DFT results

ordered Ge<sub>0.125</sub>Si<sub>0.875</sub> (space group P-43m) / evGW0 / theoretical energy band gap 1.2 eV